Computed values

Formula, Symmetry, System, Functional, Remark, Result, measured
hexagonal MnFe3GeTe2, No. 194, -, r²SCAN, -, ΔH_f -0.09 eV atom⁻¹, -
Mg2Ti3Fe2, I4/mmm, -, r²SCAN, -, shear modulus 42 GPa; elastic modulus 107 GPa, -
trigonal GeSb2Br2, No. 164, -, r2SCAN+rVV10, -, incompressibility 20 GPa, -
CaLa2ZrO6, P21/c, (010) surface, r²SCAN, "on (010), nearest to Ca and O", dissociative chemisorption energy of H2 with fragments on neighbouring sites at the r²SCAN level -0.40 eV, -
hexagonal LaCo2Al3, No. 191, -, r²SCAN, -, volume per atom 17.1 Å³/atom, -
HgMnTe3O12, P2/c, -, r2SCAN+U, the magnetic order is undecided, net magnetization 0.18 μ_B/atom, -
rhombohedral Zn2TiO4 (zinc orthotitanate), No. 148, -, HSE06, -, calculated E_g (direct) 5.13 eV, "Zn2TiO4 (cubic inverse spinel, Fd-3m): optical gap 3.44 eV (direct Tauc plot, phase assigned within multiphase powder, diffuse reflectance Tauc plot)"
orthorhombic NdYN2, No. 33, -, r²SCAN, -, volume per atom 18.6 Å³/atom, -